Computed values

r²SCAN gives HfTa5W6 (Immm) a density of electronic states at εF of 0.86 per eV per atom.

r²SCAN predicts that Ca3Ni2P3 (Cmcm) has an enthalpy of formation of -1.00 eV atom⁻¹.

HSE gives Rb2IrBr4F2 (I4/mmm) a computed band-gap energy of 1.64 eV.

r²SCAN predicts that antimony-121 Mössbauer spectra of Sr3Ni6Sb4P2 (Immm) has a Sb IS vs. InSb of 0.80 mm/s, an antimony nuclear quadrupole coupling e²Qq of -9.89 mm/s, an EFG tensor eigenvalue Vzz for Sb of 22.6 ×10²¹ V/m² and a ηQ(Sb) of 0.02.

r²SCAN gives Fe8Co2Ni (C2/m) a mean atomic volume of 11.5 Å³/atom.

r²SCAN predicts that Ba3Pt2Zn2 (Immm) has a barium 5p occupation number per atom of 6.0, a centre of gravity of the occupied Ba 5p states with respect to the Fermi energy of -14.03 eV, a platinum 5d occupation number per atom of 9.5, a centre of gravity of the occupied Pt 5d states with respect to the Fermi energy of -2.82 eV, a zinc 3d occupation number per atom of 10 and a centre of gravity of the occupied Zn 3d states with respect to the Fermi energy of -7.48 eV.

r²SCAN+U gives Y3VO5(OH)3 (P2_1/m) a me* (DOS) of 3.8 mₑ, a conduction-band effective DOS at 300 K of 1.8e+20 cm⁻³, an energy separation to the next conduction band of the same spin of 0.00 eV, an energy separation to the opposite-spin conduction band minimum of 0.67 eV, an effective mass of holes of 17 mₑ and a density of states effective mass of holes of 13 mₑ.

r²SCAN+rVV10 gives La2AgAs (Cmcm) a magnetic moment per atom of 0.07 μB per atom.

r²SCAN gives Au6Zn6Ga (P6/mmm) a gold 5d occupation number per atom of 9.8, a centre of gravity of the occupied Au 5d states with respect to the Fermi energy of -4.77 eV, a zinc 3d occupation number per atom of 10, a centre of gravity of the occupied Zn 3d states with respect to the Fermi energy of -7.90 eV, a gallium 4s occupation number per atom of 1.8 and a centre of gravity of the occupied Ga 4s states with respect to the Fermi energy of -5.12 eV.

r²SCAN gives Y2FeRuSi2 (P-4m2) a logarithmic derivative of the magnetic moment with respect to volume of 0.71 and a bulk modulus under hydrostatic loading of 99.9 GPa.

r²SCAN gives NiAl14 (P42/mnm) a partial DOS of Ni 3d states at EF per eV and Ni atom of 0.54 and a partial DOS of Al 3p states at EF per eV and Al atom of 0.25.

r²SCAN predicts that Sc3Cu3Zn8 (Immm) has an interband ε2 at 0.5 eV of 87, an interband ε2 at 0.75 eV of 56, an interband ε2 at 1 eV of 47, an interband ε2 at 1.25 eV of 37, an interband ε2 at 1.5 eV of 24 and an interband ε2 at 2 eV of 14.